tetragonal polymorph of Hf0.5Zr0.5O2 (P42/nmc) with silicon replacing 6.25% of the host cations, Hf15Zr15Si2O64 SQS supercell, one configuration, matched to the polar phase's (111) plane at +2% biaxial strain, own lowest-energy orientation by r2SCAN+rVV10 (remark: the tetragonal cell is distorted, and is tetragonal only on average) → mean Bader charge of Si 3.31 e, mean Bader charge of Hf 2.73 e, mean Bader charge of Zr 2.70 e, mean Bader charge of O -1.38 e
tetragonal polymorph of HfO2 (P42/nmc) with silicon replacing 6.25% of the host cations, Hf30Si2O64 SQS supercell, one configuration, matched to the polar phase's (111) plane at +2% biaxial strain, own lowest-energy orientation by r2SCAN+rVV10 (remark: the tetragonal cell is distorted, and is tetragonal only on average) → mean Bader charge of Si 3.31 e, mean Bader charge of Hf 2.74 e, mean Bader charge of O -1.39 e
tetragonal polymorph of ZrO2 (P42/nmc) with silicon replacing 6.25% of the host cations, Zr30Si2O64 SQS supercell, one configuration, matched to the polar phase's (111) plane at +2% biaxial strain, own lowest-energy orientation by r2SCAN+rVV10 (remark: the tetragonal cell is distorted, and is tetragonal only on average) → mean Bader charge of Si 3.31 e, mean Bader charge of Zr 2.69 e, mean Bader charge of O -1.37 e
monoclinic ZrO2 in P21/c symmetry with an Si fraction of 12.5% on the cation sites, dopants occupying neighbouring cation planes in turn, the planes normal to c of the polar phase, no external stress, supercell composition Zr28Si4O64 by r2SCAN+rVV10 (remark: the monoclinic phase is strongly distorted) → mean Bader charge of Si 3.31 e, mean Bader charge of Zr 2.68 e, mean Bader charge of O -1.38 e